r2SCAN predicts that interstitial C paired with Cu substituting for Mo in Mo (molybdenum) (Im-3m) (108-site supercell, 2.10 Å apart, sharing 4 host neighbours, C beside 5 Mo) has a shortest C-Mo distance of 1.93 Å.